Simulation summary

Q: What does HSE06 (on a learned potential's structures, which DFT didn't relax again where its forces were small, with any size correction from that potential's own relaxations, and in HSE06's lattice) give for Ca₂HoTaO₆ [P2₁/c]?
A: The 3D migration barrier of interstitial H (HSE06) is 0.66 eV.

Q: What does HSE06 (on a learned potential's structures, which DFT didn't relax again where its forces were small, with any size correction from that potential's own relaxations, and in HSE06's lattice) give for monoclinic LaTaO4 [P21/c]?
A: The 3D migration barrier of interstitial H (HSE06) is 1.11 eV.

Task: estimate the a search for hops corrected in HSE06 (with a learned potential, which alone relaxed some or all structures) result for GeSi2O6 [C2/c] (ion: H, by: interstitial, directions: 3) (remark: here with no correction for the supercell's size).
Answer: 3D migration barrier of interstitial H (HSE06) 0.93 eV

Q: What does a search for hops corrected in HSE06 (with a learned potential, which alone relaxed some or all structures) give for GeO₂ (germanium(IV) oxide) [R3̄] (ion: H, by: interstitial, directions: 3) (remark: here with no correction for the supercell's size)?
A: The 3D migration barrier of interstitial H (HSE06) is 1.36 eV.

Q: What does HSE06 (on a learned potential's structures, which DFT didn't relax again where its forces were small, with any size correction from that potential's own relaxations, and in HSE06's lattice) give for GeSiO₄ [P3₁21] (ion: H, by: interstitial, directions: 3)?
A: The 3D migration barrier of interstitial H (HSE06) is 0.46 eV.

Q: What does HSE06 (on a learned potential's structures, which DFT didn't relax again where its forces were small, with any size correction from that potential's own relaxations, and in SCAN's lattice) give for CrO(PO₄) [P4/n] (ion: H, by: interstitial, directions: 3)?
A: The 3D migration barrier of interstitial H (HSE06) is 0.18 eV.

Task: estimate the HSE06 (on a learned potential's structures, which DFT didn't relax again where its forces were small, with any size correction from that potential's own relaxations, and in HSE06's lattice) result for HoVO4 [I41/a] (ion: H, by: interstitial, directions: 3).
Answer: 3D migration barrier of interstitial H (HSE06) 0.61 eV